1. In2GaAl3N6 [P31m], Ge substituting for In, 1 in 6: PBE+D3 (remark: doubtful: it includes the strain energy of another functional's geometry) substitution energy 0.4 eV
2. Mg₃CdZn₂O₆ [Pm, No. 6], neutral Mg-site vacancy (VMg) (site 1 of 3), 24 atoms per supercell: DFT (PBE) total spin moment per cell 1.999 μ_B, largest on-site spin moment 0.382 μ_B
3. Ag₈SO₃ [F4̄3m, No. 216]: SevenNet-l3i5 (machine-learned potential) maximum zone-centre phonon frequency ω_max of the modelled cell 470.3 cm-1
4. pyrite copper disulphide(001) surface, 5.8 Å thick film: r²SCAN+D4 (remark: doubtful: it includes the strain energy of another functional's geometry) surface energy σ 0.5 J m⁻²
5. GaAl₅P₆ [C222, No. 21], neutral Al-on-P antisite (AlP) (next to 3 Al and 1 Ga), 24 atoms per supercell, pure elements as reference: DFT (PBE) defect formation energy 3.7 eV
6. HfTiN₂(110) surface [P4/mmm, No. 123], 4.3 Å thick film: DFT-LDA average distance from each atom to its closest neighbor 2.089 Å, vertical distance between the film's topmost and bottommost nuclei 2.270 Å, closest atom–atom distance 2.068 Å
7. In₂PSb [R3m, No. 160], neutral Sb-site vacancy (VSb) (site 1 of 2), 32 atoms per supercell: r²SCAN+rVV10 (remark: doubtful) total spin moment per cell 0.333 μ_B, largest on-site spin moment 0.035 μ_B
8. RuTe2 [Pa-3], In substituting for Ru, 25% In: DFT (PBEsol) average DOS within approximately ±0.4 eV of the Fermi level 0.416 states/eV per atom
9. IrCuAl₄ [I422, No. 97]: DFT (PBEsol) average DOS within approximately ±0.4 eV of the Fermi level 0.405 states/eV per atom
10. B1 indium mononitride(001) surface, 9.4 Å thick film: PBE+D3 (remark: doubtful: it includes the strain energy of another functional's geometry) surface energy σ 1.2 J m⁻²
11. Mo₂SBr₂ [Cmcm, No. 63], neutral Br-on-S antisite (BrS) (6-fold site), 30 atoms per supercell, pure elements as reference: DFT-LDA (remark: doubtful: it includes the strain energy of another functional's geometry) defect formation energy 2.6 eV
12. Zn₅SeTe₄ [I4̄, No. 82]: Stillinger-Weber (force field) mean atomic volume 27 Å3/atom